Computed values

Task: estimate the r²SCAN+rVV10 result for monoclinic CsNaHgCl4 (P2_1/m).
Answer: atomic volume 30.4 Å³/atom

Q: What does r²SCAN give for tetragonal ScCrRu2C (P4/mmm)?
A: The atomic volume is 13.3 Å³/atom.

Task: estimate the r²SCAN result for tetragonal Ba2AgIn4Al3 (P-4m2).
Answer: atomic volume 26.7 Å³/atom

Task: estimate the r²SCAN result for monoclinic La2RhAgZn (P2_1/m).
Answer: atomic volume 24.6 Å³/atom